Simulation summary

Formula; Space group; Functional; Result
Cs2RbCaF5; Immm; DFT-r2SCAN; "Ca–F nearest-neighbor distance 2.20 angstrom; Cs–F nearest-neighbor distance 2.91 angstrom; Rb–F nearest-neighbor distance 3.21 angstrom"
Y6SnTe3Se2; C2/m; r²SCAN+rVV10; "Y–Se nearest-neighbor distance 2.89 angstrom; Y–Sn nearest-neighbor distance 2.96 angstrom; Y–Te nearest-neighbor distance 3.09 angstrom"
Na3CmF8; I4/mmm; DFT-r2SCAN; "Cm–F nearest-neighbor distance 2.20 angstrom; Na–F nearest-neighbor distance 2.38 angstrom"
La3MnGa3; C2/m; DFT-r2SCAN; "closest Ga–Ga contact distance 2.63 angstrom; Mn–Ga nearest-neighbor distance 2.67 angstrom; La–Ga nearest-neighbor distance 3.22 angstrom"
Ac2H4Te; R-3m; DFT-r2SCAN; "Ac–H nearest-neighbor distance 2.49 angstrom; H–Te nearest-neighbor distance 3.38 angstrom"
KLaSiTe4; P2_1; r²SCAN+rVV10; "Si–Te nearest-neighbor distance 2.48 angstrom; La–Te nearest-neighbor distance 3.24 angstrom; K–Te nearest-neighbor distance 3.57 angstrom"
Sr2Au8Bi; C2/m; DFT-r2SCAN; "closest Au–Au contact distance 2.83 angstrom; Au–Bi nearest-neighbor distance 2.95 angstrom; Sr–Au nearest-neighbor distance 3.18 angstrom"
K2CdF4; Pbam; DFT-r2SCAN; "Cd–F nearest-neighbor distance 2.18 angstrom; K–F nearest-neighbor distance 2.60 angstrom"
CaMg6Ag4; P-6m2; DFT-r2SCAN; "Mg–Ag nearest-neighbor distance 2.71 angstrom; Ca–Mg nearest-neighbor distance 3.51 angstrom"
NaCrTi2O6; C2/c; r²SCAN+U; "Ti–O nearest-neighbor distance 1.81 angstrom; Cr–O nearest-neighbor distance 1.99 angstrom; Na–O nearest-neighbor distance 2.32 angstrom"
LaAl3Si; I4mm; DFT-r2SCAN; "Al–Si nearest-neighbor distance 2.55 angstrom; La–Si nearest-neighbor distance 3.25 angstrom"
Na2Ni(CO3)2; R-3; r²SCAN+U; "C–O nearest-neighbor distance 1.29 angstrom; Ni–O nearest-neighbor distance 2.07 angstrom; Na–O nearest-neighbor distance 2.29 angstrom"
CaPd3In5; Cmcm; DFT-r2SCAN; "Pd–In nearest-neighbor distance 2.64 angstrom; Ca–Pd nearest-neighbor distance 3.31 angstrom"
KCo2Cr3S8; C2/m; DFT-r2SCAN; "Co–S nearest-neighbor distance 2.20 angstrom; Cr–S nearest-neighbor distance 2.34 angstrom; K–S nearest-neighbor distance 3.17 angstrom"
Ra2BiIrO6; Fm-3m; DFT-r2SCAN; "Ir–O nearest-neighbor distance 1.98 angstrom; Bi–O nearest-neighbor distance 2.31 angstrom; Ra–O nearest-neighbor distance 3.04 angstrom"
TiCrMnAl; F-43m; DFT-r2SCAN; "Cr–Al nearest-neighbor distance 2.62 angstrom; Ti–Cr nearest-neighbor distance 2.62 angstrom; Ti–Mn nearest-neighbor distance 2.62 angstrom"
AlZr4S8; F-43m; DFT-r2SCAN; "Al–S nearest-neighbor distance 2.29 angstrom; Zr–S nearest-neighbor distance 2.52 angstrom"
Y6GeSb3Se2; C2/m; r²SCAN+rVV10; "Y–Ge nearest-neighbor distance 2.90 angstrom; Y–Se nearest-neighbor distance 2.97 angstrom; Y–Sb nearest-neighbor distance 3.02 angstrom"
RaY2CoO5; Immm; r²SCAN+U; "Co–O nearest-neighbor distance 1.89 angstrom; Y–O nearest-neighbor distance 2.25 angstrom; Ra–O nearest-neighbor distance 2.92 angstrom"
NbNi14Ge; P4/mmm; DFT-r2SCAN; "closest Ni–Ni contact distance 2.45 angstrom; Nb–Ni nearest-neighbor distance 2.51 angstrom; Ni–Ge nearest-neighbor distance 2.51 angstrom"
ordered Sn0.5Ge0.5S; Pmm2; DFT-r2SCAN; "Ge–S nearest-neighbor distance 2.48 angstrom; Sn–S nearest-neighbor distance 2.70 angstrom"
HfZr2TiN; P4/mmm; DFT-r2SCAN; "Hf–N nearest-neighbor distance 2.20 angstrom; Zr–N nearest-neighbor distance 2.27 angstrom; Zr–Ti nearest-neighbor distance 3.16 angstrom"
RaAl2Cl8; P2/c; r²SCAN+rVV10; "Al–Cl nearest-neighbor distance 2.14 angstrom; Ra–Cl nearest-neighbor distance 3.23 angstrom"
RbK2PaI8; P2/m; r²SCAN+rVV10; "Pa–I nearest-neighbor distance 2.94 angstrom; K–I nearest-neighbor distance 3.34 angstrom; Rb–I nearest-neighbor distance 3.63 angstrom"
KCaGeCl5; C2/c; r²SCAN+rVV10; "Ge–Cl nearest-neighbor distance 2.39 angstrom; Ca–Cl nearest-neighbor distance 2.70 angstrom; K–Cl nearest-neighbor distance 3.10 angstrom"
Y3Zn2Ga4; C2/m; DFT-r2SCAN; "Zn–Ga nearest-neighbor distance 2.48 angstrom; Y–Ga nearest-neighbor distance 3.03 angstrom"
LiPbNpBr6; P-31c; r²SCAN+rVV10; "Li–Br nearest-neighbor distance 2.74 angstrom; Np–Br nearest-neighbor distance 2.89 angstrom; Pb–Br nearest-neighbor distance 3.02 angstrom"
CsGe; P-43n; DFT-r2SCAN; "closest Ge–Ge contact distance 2.55 angstrom; Cs–Ge nearest-neighbor distance 3.63 angstrom"
6H-BaTcO3; P63/mmc; DFT-r2SCAN; "Tc–O nearest-neighbor distance 2.00 angstrom; Ba–O nearest-neighbor distance 2.85 angstrom"
Pm(OH)3; P6_3/m; DFT-r2SCAN; "O–H nearest-neighbor distance 0.96 angstrom; Pm–O nearest-neighbor distance 2.49 angstrom"
Sc4Mg3Bi; C2/m; DFT-r2SCAN; "Sc–Mg nearest-neighbor distance 3.13 angstrom; closest Mg–Mg contact distance 3.17 angstrom; Sc–Bi nearest-neighbor distance 3.18 angstrom"
CeIr2Si2; P4/nmm; DFT-r2SCAN; "Ir–Si nearest-neighbor distance 2.40 angstrom; Ce–Ir nearest-neighbor distance 3.15 angstrom"